{"formula": "NbNiIrPt", "sg": "Pmmm, #47", "xc": "r2SCAN+rVV10", "E_form [eV per atom]": -0.52}
{"formula": "TlHfS₂Cl", "sg": "P2₁/m, #11", "xc": "r²SCAN", "E_form [eV per atom]": -1.57}
{"formula": "ordered Zr₀.₂₅Ti₀.₇₅Au", "sg": "P4mm, #99", "xc": "TM", "remark": "doubtful: it includes the strain energy of another functional's geometry", "E_form [eV per atom]": -0.42}
{"formula": "ZrMo₂C₂", "sg": "Immm, #71", "xc": "r²SCAN", "E_form [eV per atom]": -0.45}
{"formula": "ordered In₀.₂₅Ga₀.₇₅As₀.₇₅Sb₀.₂₅", "sg": "Pm, #6", "xc": "LDA", "remark": "doubtful: it includes the strain energy of another functional's geometry", "E_form [eV per atom]": -0.19}
{"formula": "CsZnP", "sg": "P6̄m2, #187", "xc": "HSE06", "E_form [eV per atom]": -0.45}
{"formula": "cubic BaSnO3", "sg": "Pm-3m", "xc": "r²SCAN", "E_form [eV per atom]": -2.46}
{"formula": "NiAuAg₂", "sg": "R3m, #160", "xc": "AM05", "remark": "doubtful: it includes the strain energy of another functional's geometry", "E_form [eV per atom]": 0.15}
{"formula": "ordered Ga₀.₅Al₀.₅P₀.₇₅Sb₀.₂₅", "sg": "R3m, #160", "xc": "AM05", "remark": "doubtful: it includes the strain energy of another functional's geometry", "E_form [eV per atom]": -0.30}
{"formula": "In₃NPAs", "sg": "P3m1, #156", "xc": "rMS-RPBEl", "E_form [eV per atom]": 0.11}
{"formula": "CsZnGaF6", "sg": "P312", "xc": "r2SCAN+SOC", "E_form [eV per atom]": -2.88}
{"formula": "ordered In₀.₂₅Ga₀.₇₅P₀.₂₅Sb₀.₇₅", "sg": "P3m1, #156", "xc": "PBEsol", "E_form [eV per atom]": -0.08}
{"formula": "La₂AgSn", "sg": "Fm3̄m, #225", "xc": "PBEsol", "E_form [eV per atom]": -0.54}
{"formula": "Ti₃Nb₃Ir₂", "sg": "R32, #155", "xc": "r²SCAN", "E_form [eV per atom]": -0.59}
{"formula": "SrMgPd2", "sg": "R-3m", "xc": "MACE-MPA-0 (machine-learned potential)", "E_form [eV per atom]": -0.62}
{"formula": "Cu2Ag3", "sg": "C2/m", "xc": "HSE06", "remark": "doubtful: it relaxed to a cell whose proportions differ from the given one's by over 8%", "E_form [eV per atom]": 0.08}
{"formula": "WTiSn2S8", "sg": "C2/m", "xc": "N12", "E_form [eV per atom]": -0.52}
{"formula": "TiCr₂SiC₄", "sg": "P3m1, #156", "xc": "LDA", "remark": "doubtful: it includes the strain energy of another functional's geometry", "E_form [eV per atom]": 0.20}
{"formula": "Ru₄CuAl₅", "sg": "P4/mmm, #123", "xc": "PET-OMat-S (machine-learned potential)", "E_form [eV per atom]": -0.59}
{"formula": "SrLi₆F₈", "sg": "R3̄, #148", "xc": "PBEsol", "E_form [eV per atom]": -3.08}
{"formula": "CsYBiH", "sg": "P3m1, #156", "xc": "r2SCAN+D3(BJ)-ATM", "E_form [eV per atom]": -0.60}
{"formula": "Li2SrO2", "sg": "P-3m1", "xc": "RPA@r2SCAN", "remark": "doubtful: it includes the strain energy of another functional's geometry", "E_form [eV per atom]": -2.37}
{"formula": "MoCr₈", "sg": "I4/mmm, #139", "xc": "r²SCAN", "E_form [eV per atom]": 0.27}
{"formula": "Ag₂ZnPbS₂Te₂", "sg": "Fmm2, #42", "xc": "PBEsol", "E_form [eV per atom]": -0.18}
{"formula": "Zr2CB", "sg": "P4mm", "xc": "r²SCAN", "E_form [eV per atom]": -0.74}
{"formula": "Sr₈PtAu", "sg": "C2/m, #12", "xc": "r2SCAN+SOC", "E_form [eV per atom]": -0.39}
{"formula": "Y₃PdLiAg", "sg": "I4/mmm, #139", "xc": "SCAN", "remark": "doubtful: it includes the strain energy of another functional's geometry", "E_form [eV per atom]": -0.47}
{"formula": "ordered Mg₀.₂₅Cd₀.₂₅Zn₀.₅Se", "sg": "Pmm2, #25", "xc": "PET-OMat-S (machine-learned potential)", "E_form [eV per atom]": -0.81}
{"formula": "Ga7As5Sb2", "sg": "I-4m2", "xc": "PET-OMat-S (machine-learned potential)", "E_form [eV per atom]": -0.26}
{"formula": "Co2InB2", "sg": "Cmmm", "xc": "HSE06", "E_form [eV per atom]": 0.15}
{"formula": "TiGa", "sg": "Cmcm", "xc": "PET-MAD-S 1.6 (machine-learned potential)", "E_form [eV per atom]": -0.51}
{"formula": "Nb₄Li₃", "sg": "P6/mmm, #191", "xc": "HSE06", "E_form [eV per atom]": 0.44}